Calculations on LaTh3CN3 (Pm-3m) with HSEsol yield a density of 10.48 g/cm³ and an energy above competing phases of 20 meV/atom. With DFT-r2SCAN, we obtain for PrPt4B (P6/mmm) a density of 15.54 g/cm³, an energy above competing phases of 2 meV/atom and a states at Fermi level of 0.28 per eV per atom. With r²SCAN+rVV10, we obtain for boron arsenide (BAs) (R-3m) a density of 5.17 g/cm³, an energy above competing phases of 67 meV/atom and a cohesive energy of 4.74 eV/atom. Measurements on BAs (zincblende, F-43m) find a density of 5.22 g/cm³ (300 K). Calculations on ordered ErW0.125Mo0.875O3 (P21/c) with r²SCAN+U yield a density of 8.81 g/cm³ and an energy above competing phases of 33 meV/atom. With DFT-r2SCAN, we obtain for D024 HfPt3 a density of 19.77 g/cm³, an energy above competing phases of -149 meV/atom, a cohesive energy of 7.01 eV/atom and a states at Fermi level of 0.09 per eV per atom. Calculations on CuScTi10O22 (C2/m) with r²SCAN+U yield a density of 4.00 g/cm³ and an energy above competing phases of 32 meV/atom. With DFT-r2SCAN, we obtain for W3C2 (P63/mmc) a density of 16.38 g/cm³ and a states at Fermi level of 0.283 per eV per atom. Calculations on BeB2C2 (Pmmn) with DFT-r2SCAN yield a density of 2.33 g/cm³ and a cohesive energy of 6.43 eV/atom. Calculations on CaMg7Si8As16 (P1) with DFT-r2SCAN yield a density of 3.56 g/cm³ and a cohesive energy of 3.48 eV/atom. With r²SCAN+rVV10, we obtain for Mg4N2S (R-3m) a density of 2.45 g/cm³, an energy above competing phases of 179 meV/atom and a cohesive energy of 3.84 eV/atom. Calculations on BeGeAsP (Cc) with DFT-r2SCAN yield a density of 4.19 g/cm³, an energy above competing phases of 3 meV/atom and a cohesive energy of 3.77 eV/atom. With DFT-r2SCAN, we obtain for copper metavanadate (CuV2O6) (P-1) a density of 3.51 g/cm³, an energy above competing phases of 22 meV/atom and a cohesive energy of 5.47 eV/atom. Calculations on Ge10Se17F6 (C2) with r²SCAN+rVV10 yield a density of 4.24 g/cm³, an energy above competing phases of 41 meV/atom and a cohesive energy of 3.56 eV/atom. With DFT-r2SCAN, we obtain for InClF2 (C2221) a density of 4.55 g/cm³, an energy above competing phases of 30 meV/atom and a cohesive energy of 3.65 eV/atom. With DFT-r2SCAN, we obtain for Ir2CuC (P63/mmc) (no spin) a density of 16.20 g/cm³, a cohesive energy of 5.96 eV/atom and a states at Fermi level of 0.633 per eV per atom. Calculations on Sr2ZnO3 (Immm) with DFT-r2SCAN yield a density of 5.35 g/cm³, an energy above competing phases of 90 meV/atom and a cohesive energy of 4.71 eV/atom. With r²SCAN+rVV10, we obtain for AsSe2 (P21/c) a density of 5.01 g/cm³, an energy above competing phases of 14 meV/atom and a cohesive energy of 2.91 eV/atom. With r²SCAN+rVV10, we obtain for Rb3Li2CuZn3TeS5 (Imm2) a density of 4.08 g/cm³ and a cohesive energy of 3.32 eV/atom. Calculations on LaMnSb2 (P4/nmm) with DFT-r2SCAN yield a density of 6.78 g/cm³, an energy above competing phases of 27 meV/atom, a cohesive energy of 3.92 eV/atom and a states at Fermi level of 0.22 per eV per atom. With DFT-r2SCAN, we obtain for ordered Hf0.5Zr0.5C (R-3m) a density of 9.54 g/cm³, an energy above competing phases of 3 meV/atom, a cohesive energy of 7.88 eV/atom and a states at Fermi level of 0.12 per eV per atom. Calculations on Ni2Th13O24 (P4/mmm) with DFT-r2SCAN yield a density of 9.93 g/cm³, an energy above competing phases of 40 meV/atom, a cohesive energy of 7.83 eV/atom and a states at Fermi level of 0.04 per eV per atom. With r²SCAN+rVV10, we obtain for KEuSi (Cmcm) a density of 3.19 g/cm³, an energy above competing phases of 145 meV/atom, a cohesive energy of 3.04 eV/atom and a states at Fermi level of 0.72 per eV per atom. Calculations on NaY4C3 (P63/mmc) with DFT-r2SCAN yield a density of 3.88 g/cm³, an energy above competing phases of 98 meV/atom, a cohesive energy of 5.34 eV/atom and a states at Fermi level of 0.41 per eV per atom. Calculations on BaSc6Ge2N4 (P4/mmm) with DFT-r2SCAN yield a density of 4.64 g/cm³, an energy above competing phases of 166 meV/atom, a cohesive energy of 5.58 eV/atom and a states at Fermi level of 0.07 per eV per atom.